bcc molybdenum (774)/(558) grain boundary (Σ3, asymmetric tilt about [1-10]) by r²SCAN -> min. Mo-Mo interatomic distance, d_min 2.45 Å